First-principles data

Q: What does r2SCAN+rVV10 give for Mg adatom on free-standing monolayer 2H-MoTe2 (remark: not checked against measurements)?
A: The binding energy of the free neutral atom to the sheet (positive if bound) is 0.35 eV.

Q: What does r2SCAN+rVV10 give for an adatom of Au on free-standing monolayer WSe2 (2H) under 2% biaxial tension (remark: not checked against measurements)?
A: The binding energy of the free neutral atom to the sheet (positive if bound) is 0.96 eV.

Task: estimate the r2SCAN+rVV10 result for Ni adatom on free-standing monolayer 2H-WTe2 (remark: the same atoms are lower as another defect; not checked against measurements).
Answer: binding energy of the free neutral atom to the sheet (positive if bound) 2.79 eV

Q: What does DFT-HSE06 give for an adatom of F on free-standing monolayer WS2 (2H) under 4% biaxial tension (remark: not checked against measurements)?
A: The binding energy of the free neutral atom to the sheet (positive if bound) is 1.01 eV.

Q: What does r2SCAN+rVV10 give for N adatom on freestanding monolayer 1T-ZrSe2 (remark: the same atoms are lower as another defect; not checked against measurements)?
A: The binding energy of the free neutral atom to the sheet (positive if bound) is 1.80 eV.

Q: What does r2SCAN+rVV10 give for interstitial Cl inside the layer in free-standing monolayer ZrNCl (β) (remark: the same atoms are lower as another defect; not checked against measurements)?
A: The binding energy of the free neutral atom to the sheet (positive if bound) is -3.19 eV.

Q: What does DFT-HSE06 give for an adatom of Ni on free-standing monolayer MoS2 (2H) under 4% biaxial tension (remark: not checked against measurements)?
A: The binding energy of the free neutral atom to the sheet (positive if bound) is 2.04 eV.

Task: estimate the DFT-HSE06 result for an adsorbed Al adatom on a free-standing single puckered layer of SnSe (remark: not checked against measurements).
Answer: binding energy of the free neutral atom to the sheet (positive if bound) 1.61 eV